Computed values

| compound | case | theory | remark | energy of the dissociated state (two OH groups) relative to the molecular state [eV] |
|---|---|---|---|---|
| one excess H2O in molecular or dissociated (2 OH) form in a-InGaZnO4 generated by melt quenching at 3 K/ps | at a site beside a void where it rests at charge 0 as two hydroxyls, with O bonded to In at 2.18 Å, In at 2.31 Å, Zn at 2.38 Å, and O bonded to Zn at 2.05 Å, In at 2.12 Å, In at 2.38 Å | HSE06 | a learned potential made the glass; not checked against measurements, and a related check on crystals missed; one site in one model | -0.16 |